DFT results

## WNiSe4 [P2/c, monoclinic]
GGA-PBEsol results
incompressibility: 104 GPa

## In2AlAg3Te6 [C2, monoclinic]
GGA-PBEsol results
incompressibility: 46 GPa

## RuNiLaSi2 [I-4m2, tetragonal]
HSE results
incompressibility: 131 GPa

## Cd2GeSiP4 [I-4, tetragonal]
GGA-PBEsol results
incompressibility: 78 GPa

## Cd3MgTe3Se [Pm, monoclinic]
GGA-PBEsol results
incompressibility: 42 GPa

## NaCaLaCl6 [P3]
PET-MAD-S 1.6 (machine-learned potential) results
incompressibility: 41 GPa

## SrBa4O5 [I4/m, tetragonal]
GGA-PBEsol results
incompressibility: 79 GPa

## NiCuCa2Ge2 [P-4m2, tetragonal]
HSE results
incompressibility: 61 GPa

## RhNiCd2 [P4/mmm]
HSE results
incompressibility: 135 GPa

## GaHg2CuSe4 [I-4, tetragonal]
SevenNet-l3i5 (machine-learned potential) results
incompressibility: 50 GPa

## NaCsAsH [P3m1, trigonal]
GGA-PBEsol results
incompressibility: 15 GPa

## B2 PdCu [Pm-3m, cubic]
GGA-PBEsol results
incompressibility: 188 GPa